First-principles data

Compound & Symmetry & Case & Functional & Remark & Result & experimental value \\
\hline
Ca$_4$Ga$_2$GeIr$_4$Si & I4mm, tetragonal & - & PBEsol & - & formation energy -0.7 eV per atom & - \\
Ca2Pt2Pd2P3 & I-4m2 & (100) surface, 6.1 Å film & PBEsol & - & calculated band gap 0.0 eV & - \\
Ni5GeAs2 & - & (001) film, about 11 Å thick (on the ordered crystal's own axes), with P for the outermost As & PBEsol & - & mean distance to the nearest neighbour 2.298 Å; height between the outermost atoms 9.848 Å; distance from a replaced site to the nearest atom of the rest of the film 2.169 Å & - \\
CrKS$_2$ (11-20) surface & P-3m1, trigonal & d$_{slab}$ = 5.4 Å & r2SCAN & - & ionization potential 3.6 eV & - \\
F$_3$Ni (11-20) surface & R-3, rhombohedral & d$_{slab}$ = 7.2 Å & PBEsol & - & largest spin moment on one atom 0.791 μB & - \\
EuFe$_2$P$_2$ & I4/mmm, tetragonal & neutral P-site vacancy, periodic cell with 25 atoms & PBEsol & - & density of states within about 0.4 eV of the Fermi level 1.613 states/eV per atom; spin polarisation near the Fermi level 48.60 %; net spin moment of the cell 37.14 μB; largest spin moment on one atom 6.628 μB & - \\
GeKLaS$_4$ & P2$_1$, monoclinic & neutral Ge-on-S antisite defect (site 4 of 4), periodic cell with 28 atoms & r2SCANh & - & calculated gap between filled and empty levels 1.232 eV & - \\
chalcopyrite CuInTe$_2$ & - & substitutional Mn on the Cu site, 1-in-10 replacement & LDA & doubtful: it includes the strain energy of another functional's geometry & substitution energy 1.2 eV & - \\
Al$_6$IrNi$_3$Pt$_2$ & P4mm, tetragonal & - & optB86b-vdW & doubtful: a reported test of magnetic order or of stability may not show what is said of it & density of states within about 0.4 eV of the Fermi level 0.389 states/eV per atom & - \\
Mg2GeO4 & Fd-3m & - & evGW0@r2SCAN & - & calculated band gap 6.4 eV & Mg2GeO4 (spinel, Fd-3m): optical gap 5.1 eV (film, spectroscopic ellipsometry) \\
AsCu$_3$Se$_4$ & Pmn2$_1$, orthorhombic & - & r2SCAN & - & lattice constant a 7.814 Å; lattice constant b 6.763 Å; lattice constant c 6.463 Å & - \\
BaCdO$_7$P$_2$ & P-1, triclinic & - & B3LYP & - & calculated widest gap near the Fermi level 5.907 eV; calculated gap between filled and empty levels 5.907 eV & - \\
Cl$_2$H$_4$MnO$_2$ & C2/m, monoclinic & substitutional Se on the Cl site, 1-in-8 replacement & HSE06 & not the ground state & calculated widest gap near the Fermi level 2.320 eV; calculated gap between filled and empty levels 0.968 eV; net spin moment of the cell 19 μB; largest spin moment on one atom 4.592 μB & - \\
Co$_2$Cu$_3$Ni$_2$ & Cm, monoclinic & - & r2SCAN & - & volume 11 Å³ per atom & - \\
AlGa$_2$Li$_3$S$_6$ & Cm, monoclinic & - & PBEsol & - & transverse speed of sound in a polycrystal 2.222 km/s; elastic Debye temperature 287.4 K & - \\
OZn (110) surface & I4/m, tetragonal & d$_{slab}$ = 11.6 Å & HSE06 & - & electron affinity 3.7 eV & OZn (P63mc): electron affinity 4.3 eV \\
AuCuHfTi (110) surface & P4mm, tetragonal & d$_{slab}$ = 9.3 Å & HSE06 & - & work function 4.4 eV & - \\
Co$_4$CrFe & P-1, triclinic & - & MEAM (force field) & - & bulk modulus 206 GPa & - \\
Be2Hf & P6/mmm & (11-20) surface, 11.3 Å film & r2SCAN+SOC & doubtful: it includes the strain energy of another functional's geometry & surface energy 2.7 J/m² & - \\
β-OPb & - & - & HSE06+D3 & - & calculated band gap 3.1 eV & band gap 2.7 eV (β-OPb massicot, orthorhombic) \\
InGaSe3 & C2/m & - & PET-OMat-S+D3(BJ) (machine-learned potential) & without LO-TO splitting & highest zone-center phonon frequency 261 cm⁻¹ & - \\
InCu2Ga & P4/mmm & - & LAK & - & density of states within about 0.4 eV of the Fermi level 0.289 states/eV per atom & - \\
NiSn$_5$Y$_3$ (10-10) surface & P-62m, hexagonal & d$_{slab}$ = 13.3 Å & LDA & - & work function 3.5 eV & - \\
TaRuSi & Pnma & neutral Si vacancy, 24-atom cell & PBEsol & - & density of states within about 0.4 eV of the Fermi level 0.660 states/eV per atom & - \\
ordered NbW$_{0.5}$Mo$_{0.5}$ & Fm-3m, cubic & - & PBEsol & without LO-TO splitting & highest zone-center phonon frequency 250 cm⁻¹ & - \\
HfMnZn$_5$Zr$_5$ & Imm2, orthorhombic & - & r2SCAN & - & volume 18 Å³ per atom & - \\
PdTlYb & P31m, trigonal & - & r2SCAN & doubtful & density of states within about 0.4 eV of the Fermi level 3.746 states/eV per atom & - \\
Ti15Te10Br2 & P-1 & far pair & optPBE-vdW & - & density of states within about 0.4 eV of the Fermi level 0.833 states/eV per atom & - \\
SSe$_3$Sn$_3$ & - & neutral Se-on-Sn antisite defect (next to 2 S and 2 Se) in a sheet, periodic cell with 28 atoms & r2SCAN & doubtful & ionization potential 5.2 eV & - \\
Ag$_2$PtY (100) surface & I4/mmm, tetragonal & d$_{slab}$ = 6.0 Å & PBEsol & - & surface energy 1.6 J/m² & - \\
Al$_2$BGaIn$_2$P$_6$ & Cm, monoclinic & - & PBEsol & - & formation energy -0.3 eV per atom & - \\
Fe$_5$Ir (100) surface & Cmmm, orthorhombic & d$_{slab}$ = 6.1 Å & LDA & doubtful: it includes the strain energy of another functional's geometry & surface energy 3.4 J/m² & - \\